Calculated properties

[PET-MAD (a learned potential, unrelaxed)] substitutional In on Si site 4 (1 Ti and 4 Si neighbors) in layer 2 of the a-Ti0.50Si0.50/Si interface (sample 22): dopant segregation energy referenced to the bulk = -1.04 eV
[the mean of r2SCAN and BEEF-vdW] O* on strained Os(0001) (ε = +10%): O adatom adsorption energy (1/4 ML) = -3.27 eV, vertical vibrational frequency of oxygen at a coverage of 1/4 monolayer = 358 1/cm, swap energy of the two topmost layers of the oxygen-covered surface = 0.00 eV atom⁻¹
[LDA (VASP, on a learned potential's structure, mesh ang: 40)] Mo Σ3(112) grain boundary with O substituted at the loose site (2× supercell): segregation energy per defect = -0.174 eV
[r2SCAN (VASP, relaxed)] S in a void on the film side of the a-Ti0.50(Si,Ge)0.50/Si0.5Ge0.5 interface (sample 5, site 3, coordinated by 3 Ti, 3 Ge and 2 Si): dopant segregation energy referenced to the bulk = -3.12 eV, change in electron barrier height (ΔΦB,n) = 0.0303 eV, ΔV on dopant incorporation = 10.6 Å^3